DFT results

According to harmonic transition-state theory on optB88-vdW//rev-vdW-DF2, the reaction Ir(MeCp)* → Ir(cyclo[C(CH2)CHCHCHCH])* + H* on Ir(211) (remark: the same calculation in rev-vdW-DF2 missed its lab check on barriers; an adsorbate's ring lies on the surface, and has nearly left its metal) has a log10 kb (s⁻¹ per site, unit coverages) at 300 °C of 0.4.

According to harmonic transition-state theory on r²SCAN+rVV10//rev-vdW-DF2, NH3* → NH2* + H* on Ru/Si-terminated CsCl-type RuSi(110) with 6.2 N/nm² preadsorbed (lateral cell area: 0.97 nm²) (remark: the same calculation in rev-vdW-DF2 missed its lab check on clean surfaces' barriers; the surface itself rearranges; an adsorbed state may be short-lived) has a log10 kb (s⁻¹ per site, unit coverages) at 300 °C of 5.4.

At the harmonic transition-state theory on rev-vdW-DF2 level, the reaction Ni(cyclo[CCHCHCHCH])(Cp)* → Ni(Cp)* + cyclo[CCHCHCHCH]* on Ni/Si-terminated NiSi(010) (axes b < a < c) (remark: this method missed its lab check on barriers; the surface itself rearranges; the barrier may be far too high, as the path may not begin at the reactant's lowest pose) shows a log10 kb (s⁻¹ per site, unit coverages) at 300 °C of 4.8.

According to harmonic transition-state theory on rev-vdW-DF2, the reaction Al(CH3)2* + Ti(CH3)Cl3* → Al(CH3)2Cl* + Ti(CH3)Cl2* on the Al-terminated Al3Ti(110) surface (remark: this method missed its lab check on barriers; an adsorbate has partly split; further bonds break past the saddle) has a log10 kb (s⁻¹ per site, unit coverages) at 300 °C of 11.5.

At the harmonic transition-state theory on rev-vdW-DF2 level, the reaction (Cp)* → cyclo[CCHCHCHCH]* + H* on Si-terminated PtSi(011) (axes b < a < c) precovered with 15.8 Si per nm² (lateral cell area: 1.58 nm²) (remark: this method missed its lab check on clean surfaces' barriers; the surface itself rearranges; the layer rearranges into a lower form than its reference; an adsorbed state may be short-lived; the search may have missed a lower arrangement of the layer) shows a log10 kb (s⁻¹ per site, unit coverages) at 300 °C of -0.1.

At the harmonic transition-state theory on RPBE//rev-vdW-DF2 level, the step Al(N,N'-dimethylacetamidinate)Cl2* → AlCl2* + N,N'-dimethylacetamidinate* on Al-terminated NiAl(100) (Me-amd: N,N'-dimethylacetamidinate) (remark: a lower minimum than the products' lies just after the saddle) shows a log10 kb (s⁻¹ per site, unit coverages) at 300 °C of 9.3.

According to harmonic transition-state theory on rev-vdW-DF2, the reaction Co(CH2CHCH2)(CO)3* + O* → Co(CH2CHCH2)(CO)2* + CO2* on Co(0001) (remark: this method missed its lab check on barriers; the saddle is only one stage's, and another may be higher; DFT didn't follow the whole path) has a log10 kb (s⁻¹ per site, unit coverages) at 300 °C of 3.6.

According to harmonic transition-state theory on r²SCAN+rVV10//rev-vdW-DF2, W(C6H6)(ads) + O(ads) → W(ads) + cyclo[CH(O)CHCHCHCHCH](ads) on W(110) (remark: the same calculation in rev-vdW-DF2 missed its lab check on barriers; the barrier may be far too high, as the path may not begin at the reactant's lowest pose; only an estimate, as no saddle converged) has a log10 kb (s⁻¹ per site, unit coverages) at 300 °C of 6.8.

According to harmonic transition-state theory on r²SCAN+rVV10//rev-vdW-DF2, the reaction MoCp2* + H* → Mo(Cp)* + CpH* on Si-terminated hexagonal MoSi2(10-11) (remark: the same calculation in rev-vdW-DF2 missed its lab check on barriers; the path may rise further; only an estimate, as no saddle converged) has a log10 kb (s⁻¹ per site, unit coverages) at 300 °C of -2.3.

At the harmonic transition-state theory on r²SCAN+rVV10//rev-vdW-DF2 level, breakdown of Al(CH3)2ClF already adsorbed on Al/Ru-terminated RuAl(110) into Al(CH3)ClF* and CH3* (remark: the same calculation in rev-vdW-DF2 missed its lab check on barriers; the barrier may be too low, as DFT didn't follow the whole path; the slab's lower magnetic state isn't used) shows a log10 kb (s⁻¹ per site, unit coverages) at 300 °C of 5.1.

At the harmonic transition-state theory on optB88-vdW//rev-vdW-DF2 level, the reaction SiCl* → Cl* + Si* on Si-terminated NbSi2(10-12) precovered with 3.9 N per nm² (1.53 nm² cell) (remark: the same calculation in rev-vdW-DF2 missed its lab check on clean surfaces' barriers; the surface itself rearranges; the layer rearranges into a lower form than its reference; the layer has a lower arrangement that the search missed; the search may have missed a lower arrangement of the layer) shows a log10 kb (s⁻¹ per site, unit coverages) at 300 °C of 9.3.

At the harmonic transition-state theory on r²SCAN+rVV10//rev-vdW-DF2 level, CH3CH2I* dissociation to CH3CHI* + H* on F/Rh(111) with 9.9 F atoms/nm² (lateral cell area: 1.01 nm²) (remark: the same calculation in rev-vdW-DF2 missed its lab check on clean surfaces' barriers; an adsorbed state may be short-lived; the slab's lower magnetic state isn't used) shows a log10 kb (s⁻¹ per site, unit coverages) at 300 °C of 8.5.

At the harmonic transition-state theory on rev-vdW-DF2 level, the reaction ZrCp2* → Zr(cyclo[CCHCHCHCH])(Cp)* + H* on Al-terminated D023-ZrAl3(110) (remark: this method missed its lab check on barriers; an adsorbate's ring lies on the surface, and has nearly left its metal) shows a log10 kb (s⁻¹ per site, unit coverages) at 300 °C of 1.7.

At the harmonic transition-state theory on rev-vdW-DF2 level, the reaction HCOOH* → HCO* + OH* on Ru(10-15) precovered with 1.8 PhEt per nm² (1.69 nm² cell, PhEt: ethylbenzene) (remark: this method missed its lab check on clean surfaces' barriers) shows a log10 kb (s⁻¹ per site, unit coverages) at 300 °C of 2.9.

At the harmonic transition-state theory on optB88-vdW//rev-vdW-DF2 level, decomposition of adsorbed MoO2(CH3)I to adsorbed MoO2I and adsorbed CH3 on the Mo(111) surface (remark: the same calculation in rev-vdW-DF2 missed its lab check on barriers; a pose with a barely broken bond is lower) shows a log10 kb (s⁻¹ per site, unit coverages) at 300 °C of 9.7.

At the harmonic transition-state theory on r²SCAN+rVV10//rev-vdW-DF2 level, the surface dissociation step SiCl2I2* + * → SiClI2* + Cl* on Si/Ti-terminated Ti5Si3(0001) (remark: the same calculation in rev-vdW-DF2 missed its lab check on barriers; run without spin, with rev-vdW-DF2's change with spin added; the program warned about an electronic state; it probably has a faster way to split; only an estimate, as no saddle converged; a reactant or product has no intact minimum) shows a log10 kb (s⁻¹ per site, unit coverages) at 300 °C of -9.5.

According to harmonic transition-state theory on RPBE//rev-vdW-DF2, the reaction H2* → 2 H* on Al-terminated θ-CuAl2(001) precovered with 21.9 H per nm² (lateral cell area: 1.46 nm²) (remark: the surface itself rearranges; the layer rearranges into a higher form than its reference, and a lower one may exist) has a log10 kb (s⁻¹ per site, unit coverages) at 300 °C of 7.0 and a log10 γ (reaction probability per gas-phase collision with the surface, no blocking by the layer, 300 °C) of -16.3.

At the harmonic transition-state theory on rev-vdW-DF2 level, the dissociation of adsorbed Si3H8 into adsorbed SiH3SiH2SiH2 and H on the Br-covered, Si-terminated Mo3Si(110) surface (7.4 Br nm⁻²) (lateral cell area: 1.35 nm²) (remark: this method missed its lab check on clean surfaces' barriers; the layer rearranges into a higher form than its reference, and a lower one may exist; only an estimate, as no saddle converged) shows a log10 kb (s⁻¹ per site, unit coverages) at 300 °C of 5.6 and a log10 γ (reaction probability per gas-phase collision with the surface, no blocking by the layer, 300 °C) of -11.4.

According to harmonic transition-state theory on r²SCAN+rVV10//rev-vdW-DF2, the surface dissociation step SiH3F* + * → SiH2F* + H* on Co/Si-terminated CoSi2(110) (remark: the same calculation in rev-vdW-DF2 missed its lab check on barriers; it probably has a faster way to split; a reactant or product has no intact minimum) has a log10 kb (s⁻¹ per site, unit coverages) at 300 °C of -1.0.

According to harmonic transition-state theory on RPBE//rev-vdW-DF2, SiHCl3* dissociating to SiHCl2* + Cl* on Co/Si-terminated CoSi(100) at 2.6 acac/nm² (1.56 nm² cell, acac: acetylacetonate) (remark: a lower path may have been missed; DFT didn't follow the whole path) has a log10 kb (s⁻¹ per site, unit coverages) at 300 °C of -5.8 and a log10 γ (reaction probability per gas-phase collision with the surface, no blocking by the layer, 300 °C) of -23.8.

At the harmonic transition-state theory on rev-vdW-DF2 level, the reaction NO* → N* + O* on Sc/Si-terminated ScSi(010) (axes c < a < b) (remark: this method missed its lab check on barriers) shows a log10 kb (s⁻¹ per site, unit coverages) at 300 °C of -8.0.

At the harmonic transition-state theory on RPBE//rev-vdW-DF2 level, Si2H6* splitting into 2 SiH3* on Si-terminated NiSi2(111) precovered with 9.5 Cl per nm² (lateral cell area: 1.15 nm²) (remark: the surface itself rearranges; the layer rearranges into a higher form than its reference, and a lower one may exist; no saddle, and the path may rise further) shows a log10 kb (s⁻¹ per site, unit coverages) at 300 °C of 3.2 and a log10 γ (reaction probability per gas-phase collision with the surface, no blocking by the layer, 300 °C) of -39.4.

At the harmonic transition-state theory on optB88-vdW//rev-vdW-DF2 level, SiHI2* dissociation to SiI2* + H* over Si-terminated HfSi(210) (lattice constants b < c < a) (remark: the same calculation in rev-vdW-DF2 missed its lab check on barriers) shows a log10 kb (s⁻¹ per site, unit coverages) at 300 °C of 10.4.

At the harmonic transition-state theory on r²SCAN+rVV10//rev-vdW-DF2 level, the surface step Si3H8* → SiH3SiH2SiH2* + H* on the Ni termination of δ-Ni2Si(100) (cell axes b < a < c) covered beforehand with 2.9 CH2CHCH2 per nm² (lateral cell area: 1.05 nm²) (remark: the same calculation in rev-vdW-DF2 missed its lab check on clean surfaces' barriers; the layer rearranges into a higher form than its reference, and a lower one may exist; an adsorbate has partly split) shows a log10 kb (s⁻¹ per site, unit coverages) at 300 °C of 8.3.

At the harmonic transition-state theory on r²SCAN+rVV10//rev-vdW-DF2 level, the reaction AlH(CH3)2* → Al(CH3)2* + H* on Al/Ir-terminated IrAl(110) precovered with 3.9 Al per nm² (1.02 nm² cell) (remark: the same calculation in rev-vdW-DF2 missed its lab check on clean surfaces' barriers; no saddle was found on the path) shows a log10 kb (s⁻¹ per site, unit coverages) at 300 °C of 2.3 and a log10 of the fraction of gas-phase collisions with the surface that lead to reaction at 300 °C of 0.0.